Compound & Case & Method & Remark & Molecular adsorption energy (negative if bound) [eV] \\
\hline
amorphous Al₂O₃ film surface with an areal OH density of 7.2/nm² & tricarbonyl(trimethylenemethane)ruthenium adsorbed on a full inhibitor layer of ethanol (bound by EtOH + OH* → C2H5O* + H2O; 5.4 per nm²), less one molecule per cell,, 1.11 nm² cell & optB88-vdW//r2SCAN+rVV10 & not checked against measurements; one patch of a glass that a learned potential made; the slab has a lower form & -0.94 \\